[rev-vdW-DF2//r²SCAN+rVV10] α-cristobalite SiO2(101) with 4.9 NH2 per nm², etch step (*O)3SiF + H2O(g) → (*O)2SiF(OH) + *OH (H2O breaking the Si-O back bond), 1.63 nm² cell (remark: r2SCAN+rVV10 missed its lab check on barriers; the surface is metastable, as it has a lower form): activation energy from the adsorbed state = 1.26 eV, barrier height relative to the separated reactants = 0.79 eV, reverse activation energy = 1.00 eV